DFT results

Al2SiO5 on (0001)-oriented GaN, N atom (bonded to 1 Si at 1.89 Å and 3 Ga at 1.95 to 1.98 Å; bonded to the added Si; 1.6 Å into the GaN from the interface at the Ga face (0001) of GaN) at a Ga dangling bond (backed by three N) with Si in place of the Ga (charge 0; 0.7 Å into the GaN from the interface at the Ga face (0001) of GaN) in a stack; r2SCAN ΔSCF on HSE06 geometries (remark: atoms' shifts narrowly missed their lab check; one small model of the interface); N 1s chemical shift relative to the same atom in the absence of the defect: 0.22 eV
amorphous oxide of Ga and Zn in the atomic ratio 1:5, Zn atom (bonded to 4 O; to 5 O without the defect; 2.35 Å from the defect) at an O vacancy (charge 0; the missing O was bonded to 4 Zn; nearest metals Zn at 1.6 Å, Zn at 1.7 Å, Zn at 1.9 Å, Zn at 2.4 Å and Zn at 3.1 Å); LAK on r2SCAN geometries (remark: such values missed their lab check; a learned potential made the glass); ⁶⁷Zn C_Q: 18.9 MHz
F/Si(110) at a coverage of one F on every top-layer Si atom, etch step (*Si)(*SiF)2SiF + NH3(g) → (*Si)(*SiF)2Si(NH2) + HF(g) (NH3 replacing F), simulation box with 1.25 nm² in-plane area; r2SCAN+rVV10 (remark: its k-points omit Γ, so the gap may be too wide); HOMO level of the slab before the etch step (E_vac = 0): -7.01 eV; vacuum-referenced lowest unoccupied eigenvalue of the slab prior to the step: -5.02 eV; vacuum-referenced energy of the slab's highest occupied state after reaction and desorption of any volatile product: -6.73 eV; position of the slab's lowest empty electronic level after the step and loss of any gaseous product (vacuum level set to zero): -4.72 eV
a free-standing (011) film of 8 cation layers cut from polar orthorhombic (Pca21) HfO2, polar axis c, with 4 H2O taken up on each face and 1 × (H⁺ taken off on the positive face and H⁺ added on the negative face) per 37 Å² cell; one-shot HSE06 on r2SCAN+rVV10 orbitals and geometries (remark: not checked against measurements; some molecules are loosely bound and turn easily; sensitive to the arrangement of H; the k-mesh can miss a band edge); ionization potential of the negatively polarized surface: 7.01 eV; electron affinity χ of the positively poled surface: 1.79 eV; χ (P⁻ surface): 0.99 eV
β-Si3N4(0001) with OH at 6.0 × 10¹⁴ cm⁻² and NH at 6.0 × 10¹⁴ cm⁻², ordered monolayer of the aminosilane C15H35NOSi (O-H* + R-SiMe2(NMe2) → O-SiMe2R* + HNMe2, R = 11-hydroxyundecyl), 2 molecules/nm², 1 per cell; r2SCAN+rVV10 on rev-vdW-DF2 geometries (remark: not checked against measurements; the uncoated surface has a lower, rebuilt form); per-molecule reaction energy ΔE_r (from the uncoated surface and gaseous reactant, ΔE_r < 0 favorable): -1.62 eV
near-interface Zn_Hf in an a-HfO2/a-InGaZn4O7 stack, interface 2, 1.1 Å into amorphous HfO2, O coordination 6, Fermi energy at the top of the a-InGaZn4O7 valence band, referenced to hcp Zn and hcp Hf; HSE06 (remark: one site in one model; a hybrid's energy for a metal is a doubtful reference; not checked against measurements); ΔE_f, charge state 0: 8.74 eV; ΔE_f, charge state -1: 10.25 eV
reaction SiH4* + F* → SiH3* + HF* on Si-terminated PtSi(011) (axes b < a < c) precovered with 5.1 F per nm², slab area 1.58 × 10⁻¹⁴ cm² per cell; RPBE//rev-vdW-DF2 (remark: it may split as it lands; the surface itself rearranges; the barrier may be too high, as the path starts above the reactants' lowest state); energy barrier measured from the isolated adsorbed reactants: 2.15 eV
N dangling bond (backed by three Si) near the interface of Si3N4 on Si(111), 5.2 Å into the amorphous Si3N4 from interface 1, total charge 0, reaction: N-H → bare N + H on a nearby anion; HSE06 (remark: one path at one site in one model; not checked against measurements); E_a (forward): 0.80 eV; E_TS − E_FS: 0.51 eV; energy of reaction (final minus initial state): 0.29 eV
Rh(cod)(Cp)* → Rh(cyclo[CH2CH2CHCHCH2CHCHCH])(Cp)* + H* on Rh(100), cod: 1,5-cyclooctadiene; RPBE//rev-vdW-DF2; E_TS − E_IS, with the adsorbed reactant as initial state: 1.12 eV; E_a,app (from the gas-phase reactant): 0.84 eV
amorphous In-Ga-Zn oxide (In:Ga:Zn = 2:1:3), In atom (neighbours O at 2.03, 2.05, 2.11 and 2.12 Å; nearest metal Zn at 3.15 Å; 2.53 Å from the defect) at interstitial H (charge +1; as a hydroxyl; nearest metals In at 2.5 Å, In at 2.7 Å, In at 2.8 Å, Zn at 2.9 Å and Zn at 3.1 Å); r²SCAN (remark: not checked against measurements; a learned potential made the glass; without the cell's charged background, about 0.2 eV higher per unit of positive charge; with the core hole its sign may differ); initial-state In 1s core-level binding energy shift relative to the In average in the defect-free film: 0.59 eV; initial-state In 1s core-level shift (CLS) from the same atom's binding energy in the pristine structure: 0.32 eV
Ti-O bond breaking by HF(aq) in TiO2 modeled as a Ti(OH)3-OTi(OH)3 cluster, pathway with the entering group first bound to the metal, at 1 M etchant with 6 more explicit waters; B3LYP-D4/C-PCM (remark: this method missed its lab check; the metal has fewer neighbors than in many solids, so may react far more easily than its film; the metal may hold too few waters; ωB97M-V's barriers on metals are below measured ones; forms with a further bridge, which can be much lower, were left out); G(top) − G(bottom) at 25 °C for the two points that set the ωB97M-V barrier: 40.8 kJ mol⁻¹
cubic yttrium(III) oxide, aluminum–hafnium defect pair (Al(Y)–Hf(Y)), charge 0, spin 1/2, on the Y site with 6 O at a mean 2.28 Å and the Y site with 6 O at a mean 2.28 Å, about C1 symmetry, nucleus: Y with 6 O at 2.24 to 2.38 Å, 3.79 Å from the atom with the most spin; r2SCAN on HSE06 geometries (remark: hardly checked against measurements for such a metal; the orbital term is left out, and may be large; the isotropic part lacks core polarization); A_iso(⁸⁹Y): -14.1 MHz; axial component b of the ⁸⁹Y hyperfine tensor (where A∥ = a + 2b): -2.40 MHz
amorphous Al2O3 on amorphous InGa3Zn2O8, O atom (bonded to 3 Al at 1.79 to 1.82 Å; 2.6 Å from the defect's centre; 5.3 Å into the amorphous Al2O3 from the other interface) at an O vacancy with added N (charge 0; spin moment 1 μB; 5.2 Å into the amorphous Al2O3 from the interface) in a stack; HSE06 ΔSCF (remark: atoms' shifts narrowly missed their lab check; one small model of the interface; the mean of any spin-split line; includes a wider rearrangement of the stack); O 1s chemical shift relative to the same atom in the absence of the defect: -0.10 eV
2H-tungsten disulphide (#194), carbon substituting for sulfur (C(S)), total magnetic moment 0 μB for q = 0 and 1 μB for q = -1; r²SCAN (remark: from an extrapolated curve; such barriers missed their lab check, and real ones can be far lower); classical electron-capture energy barrier from the crossing of the configuration-coordinate curves, initial charge 0: 1.03 eV
Ga2O3 in the amorphous phase, Ga atom (bonded to 4 O; 3.55 Å from the defect) at an O vacancy (charge +2; the missing O was bonded to 3 Ga; nearest metals Ga at 1.7 Å, Ga at 2.1 Å, Ga at 2.8 Å, Ga at 3.1 Å and Ga at 3.6 Å); HSE06 on r2SCAN geometries (remark: such values missed their lab check; a learned potential made the glass; includes a lasting rearrangement of the glass); NQCC C_Q for Ga-71: 18.9 MHz
vacant oxygen site near the boundary between amorphous SiO2 and the (-201) face of β-phase Ga2O3, site 2.9 Å inside β-Ga2O3, measured from interface 1, coordinated by 4 Ga; HSE06 (remark: one site in one model; shallow levels aren't counted); equilibrium charge state for E_F at E_V of β-Ga2O3: 2 e; lowest-formation-energy charge state, E_F at CBM of β-Ga2O3: -2 e
hydroxylated (0001)-oriented α-Al2O3 slab with 5.1 singly coordinated and 5.1 bridging OH groups per nm², O atom (bonded to H and C; accepting an H bond from O, donating an H bond to O) of intact adsorbed acetic acid, θ = 0.73 nm⁻²; PBEsol ΔSCF on r2SCAN+rVV10 geometries (remark: not checked against measurements; a bond of the surface opens); ΔBE(O 1s) vs. O bonded to H and C in AcOH(g): -0.29 eV
hydroxylated monoclinic ZrO2(-111), with 4.5 bridging OH per nm², surface O atom (bonded to Zr, and to Ta of the adsorbate; accepting an H bond from O; 0.3 Å above the adsorbate-free surface's top heavy atom) beside the adsorbed product of the step O-H* + Ta(NtBu)(NEt2)3 → O-Ta(NtBu)(NEt2)2* + HNEt2, coverage 0.75 per nm²; HSE06 ΔSCF on r2SCAN+rVV10 geometries (remark: its lab check passed, but had no case like this; the product may have lower forms); O 1s BE (vs. E_vac of the adsorbate-free surface, one-point calibration to experiment): 534.43 eV; O 1s relative binding energy (substrate line set to zero): -0.20 eV
(CH3)3CNH2(a) → CH3C(CH2)(CH3)NH2(a) + H(a) on the Ru(0001) surface with a preadsorbed chlorine density of 5.9 atoms/nm², slab area 1.02 × 10⁻¹⁴ cm² per cell; harmonic transition-state theory on optB88-vdW//rev-vdW-DF2 (remark: the same calculation in rev-vdW-DF2 missed its lab check on clean surfaces' barriers; may be too fast, as any rise to the separated fragments isn't counted); log10 k_fwd (s⁻¹) at 200 °C: 3.0; log10 k_fwd (s⁻¹) at 300 °C: 4.6; log10 k_fwd (s⁻¹) at 400 °C: 5.7
aqueous [Ti(H2PO4)(H2O)5]²⁺ ion, octahedral, doublet, ligand bound by 1 phosphoryl O, protonated at phosphoryl O ×2; ligand, in any protonation state: phosphate; ωB97M-V/SMD//B3LYP-D4 with 12 explicit outer waters; net intrinsic atomic orbital charge of the outer-sphere water molecules: 0.85 e
second transition state for Sc–N bond cleavage in ScCl2(H2O)-NHSc(OH)2(H2O) (ScN cluster model) by HCl in aqueous solution, 3 further explicit waters, etchant at 1 mol/L, its parts already together, a path on which the metal first binds the new group; at this point: Sc-N breaks and H transfer; B3LYP-D4/C-PCM; distance between the central Sc and the leaving N: 2.547 Å; abs(ν_imag): 1167 cm-1
gas-phase reaction MoCp2 + Si(OH)(NH2)3 → MoH(OSi(NH2)3)Cp2, second reactant: a molecular model of a silanol on nitride; surface modeled: silicon nitride; ωB97X-D3(BJ); Δ_rS(298 K, 1 bar): -209.3 J/(mol K); zero-point energy difference (products minus reactants): 7.9 kJ mol⁻¹
O vacancy near the interface of SiO2 on Si0.5Ge0.5(001) strained to Si, 2.0 Å into the amorphous SiO2 from interface 1, total charge 0, reaction: Si-Si + H2 → Si-H + H-Si; r²SCAN (remark: one path at one site in one model; may include a change elsewhere in the stack; not checked against measurements); E_a (forward): 1.80 eV; E_TS − E_FS: 2.35 eV; energy of reaction (final minus initial state): -0.55 eV
cubic diamond (carbon), zirconium substitutional (Zr(C)), charge +1, spin 1/2, about Cs symmetry, nucleus: C with 4 C at 1.51 to 1.55 Å, 2.21 Å from the atom with the most spin, mean of 2 alike; DD-PBE0 on HSE06 geometries; isotropic ¹³C hyperfine coupling constant: 24.6 MHz; ¹³C anisotropic hyperfine parameter b (A∥ = a + 2b): 4.53 MHz; spin-up minus spin-down electron count in the atom's Voronoi cell: 0.034 electrons